Computed values

r2SCAN gives a neutral Pt vacancy (site 2 of 4) in Ta2Pt9Al [P4/mmm] (24-atom cell, from the pure elements) a defect formation energy of 1.71 eV.
HSE06 gives the neutral Pd_Al defect in Ba-Pd-Zn-Al compound BaPdZnAl [#160] (32-atom cell, μi = μi(pure element)) (remark: doubtful: it includes the strain energy of another functional's geometry) a defect formation energy of -0.16 eV.
r2SCAN predicts that Sc2AsO [#166] has a lattice parameter a of 3.511 Å and a unit-cell edge length c of 17.33 Å.
TM gives a (111) slab of Ru-Ir compound RuIr3 [#221] (4.4 Å slab) (remark: doubtful) a density of states N(E) averaged over approximately EF ± 0.2 eV of 1.635 states/eV per atom.
OFR2 gives the Pt_Pd defect in Ba-Pd-Al compound BaPd2Al9 [#191] (substituted fraction x = 1/4) (remark: doubtful: it includes the strain energy of another functional's geometry) a substitution energy E_sub of -0.67 eV.
r2SCAN predicts that a (010) slab of Hf-Zn compound Hf5Zn [#65] (12.9 Å slab) has a density of states N(E) averaged over approximately EF ± 0.2 eV of 1.283 states/eV per atom.
LDA gives GaAlSb2 (gallium aluminum antimonide) [#122] a me* of 0.04 m_0.
r2SCAN predicts that the Bi_Pb defect (4-fold site) in BaPb2F5I [#129] (substituted fraction x = 1/8) has a total spin moment per cell of 1 μ_B and a largest on-site spin moment of 0.219 μ_B.
HSEsol predicts that a (100) surface slab of Cu-Al compound Cu8Al (thickness ≈ 8 Å, indexed as {110} in the underlying cubic cell, Co substituted for the outermost Cu) has a net magnetic moment μ of 0.66 μB/atom.
r2SCAN+rVV10 gives Au substituting for Rh (next to 4 Rh, 8 Ti and 2 V) in Ti6VRh5 [C2/m] (1 in 15) a density of states N(E) averaged over approximately EF ± 0.4 eV of 0.868 states/eV per atom.
HSE06 predicts that Hf2AsP [R3m] has a density of states N(E) averaged over approximately EF ± 0.2 eV of 0.082 states/eV per atom.
MEAM (force field) gives the Cr-Co compound CrCo5 [#38] a modulus of rigidity (Hill average) of 67.68 GPa, an aggregate Young's modulus Y (VRH) of 182.5 GPa, a νH of 0.348, a polycrystalline longitudinal elastic wave velocity vl of 5.800 km/s, an aggregate shear-wave velocity VS of 2.799 km/s and an elastic Debye temperature θD of 419.8 K.
HSE06 gives double perovskite Sc2MnNiO6 (remark: not the ground state) a shortest nearest-neighbor distance of 1.863 Å.
HSE06 predicts that the neutral V_Ba defect (next to 10 Ba and 2 Ca) in Ba-Ca compound Ba7Ca [#225] (32-atom host supercell) has a density of states N(E) averaged over approximately EF ± 0.4 eV of 1.412 states/eV per atom.
r2SCAN0 gives Pt2SnGeSe2 [#4] (remark: doubtful: it includes the strain energy of another functional's geometry) a mixing enthalpy with respect to Pca21 PtSnSe and Pca21 PtGeSe of 23.01 meV atom⁻¹.
MS-B86bl gives the La-Ni-Zn compound LaNi3Zn2 [#191] a density of states N(E) averaged over approximately EF ± 0.4 eV of 0.513 states/eV per atom.
LAK predicts that the Rh_Sc defect in Sc4C3 (scandium carbide) [#220] (substituted fraction x = 1/16) has a calculated widest gap in the density of states around EF of 0.567 eV and a calculated ε(lowest unoccupied) − ε(highest occupied) of 0.567 eV.
EAM (force field) predicts that the Ti-Au-Al compound Ti3AuAl2 [#65] has an atomic volume of 17.6 A^3/atom.
r2SCAN gives a (001) slab of Ta-Rh compound TaRh2 [#63] (7.8 Å slab) an E_surf of 2.70 J/m².
PBEsol gives MgZnF2 [R-3m] an atomic volume of 16.5 A^3/atom.
PBEsol predicts that a (110) slab of Ca-Mg compound Ca5Mg [#123] (5.6 Å slab) has an E_surf of 0.53 J/m².
LDA predicts that CaBiO2Cl(010) surface [#11] (6.1 Å slab) has an E_vac − E_CBM of 2.59 eV.
vdW-DF3-opt2 predicts that the V-Pd compound VPd [#62] has an atomic volume of 13.9 A^3/atom.
PET-OMat-S (machine-learned potential) gives the (100) surface of Hf4VN4 [I4/m] (13.8 Å film) an E_surf of 1.64 J/m².